{"formula": "AlN", "case": "Re on the Al site, μi = μi(pure element) for every species", "xc": "hybrid DFT (HSE06)", "remark": "a hybrid suits this metal reservoir poorly; not checked against measurements", "formation energy with Fermi level at valence band top (charge 0) [eV]": 6.96, "formation energy with Fermi level at valence band top (charge -1) [eV]": 11.30, "formation energy with Fermi level at valence band top (charge -2) [eV]": 16.30}
{"formula": "carbon at the coherent interface between Rh(111) and Ru(0001)", "case": "solute coverage 1 atom per 0.75 nm², 1:1 coincidence cell, 0° rotation, Ru strained -0.6% and -0.6%", "xc": "DFT (PBEsol)", "remark": "the same calculation in r2SCAN missed its lab check; an idealized interface, with no sites tried inside the Ru; the conductor would break within itself first", "Rice-Wang change in the work of separation per solute atom (negative if embrittling) (solute on the Rh fracture surface) [eV]": -0.59}